Calculated properties

| Formula | Symmetry | Case | Theory | Remark | Substitution energy [eV] |
|---|---|---|---|---|---|
| WTiC2 | P31m | Nb substituting for Ti (3-fold site), 1 in 9 | GGA-PBEsol | - | -0.07 |
| B2 RuAl | Pm-3m | Mn substituting for Al, 1 in 16 | r²SCAN | - | 0.93 |
| CdI2-type TiTe₂ | - | iridium atom occupying a titanium lattice site, 1-in-9 replacement | r2SCAN+rVV10 | - | 2.04 |
| MnP-type PdSi | Pnma | arsenic atom occupying a palladium lattice site, 1-in-16 replacement | r²SCAN | - | 3.19 |
| Ba₄CaInAl₅ | P-6m2 | silicon atom occupying an aluminum lattice site (4-fold site), 1-in-20 replacement | BEEF-vdW | - | -0.06 |
| NaCl-type CdSe | - | chromium atom occupying a cadmium lattice site, 1-in-27 replacement | GGA-PBEsol | - | 0.14 |
| Pb₂AsI | R3m | sulfur atom occupying an arsenic lattice site, 1-in-7 replacement | r²SCAN | - | -0.38 |
| orthorhombic BeSiN2 | Pna21 | Ge substituting for Si, 1 in 8 | r2SCAN+D3(BJ) | doubtful: it includes the strain energy of another functional's geometry | 2.67 |
| SrSn2Se3 | P-3m1 | As substituting for Se (next to 6 Sn), 1 in 12 | r²SCAN | - | 1.36 |
| BaRh₂GaAs | I4mm | mercury atom occupying a gallium lattice site, 1-in-5 replacement | MS0 | doubtful: it includes the strain energy of another functional's geometry | 1.24 |
| Te | Pm-3m | Sb substituting for Te, 1 in 64 | HSE | doubtful: it includes the strain energy of another functional's geometry | -0.05 |
| CrTa₂NbC₄ | R3m | tin atom occupying a niobium lattice site, 1-in-4 replacement | MACE-MPA-0 (machine-learned potential) | - | 5.06 |